DFT results

Sr₃Zn₆Al₃Si₂Ge (C2, No. 5) by DFT (r2SCAN) -> mean interatomic distance between silicon and its 5 nearest neighbouring atoms 2.577 Å, mean interatomic distance between germanium and its 5 nearest neighbouring atoms 2.625 Å
Co3Si4 (C2/m) by DFT (r2SCAN) -> mean interatomic distance between silicon and its 5 nearest neighbouring atoms 2.338 Å